MoSiC2 (space group R3m); PET-OMAD-S (machine-learned potential); elastic stiffness constant C44: 66.05 GPa; Hill-averaged Poisson ratio: 0.326; longitudinal wave velocity of the polycrystalline aggregate: 7.813 km/s; aggregate shear-wave velocity VS: 3.968 km/s; Debye temperature from elastic constants: 587.8 K